Calculated properties

Calculations on a regular Si atom (as a self-trapping site) near the interface of SiO2 on Si(001) (model 3) (distance to interface 2 = 4.1 Å, in a-SiO₂, O coordination number 4) with r2SCAN (remark: one site in one model; shallow levels aren't counted) yield a stable charge across the gap of Si of 0.00 e.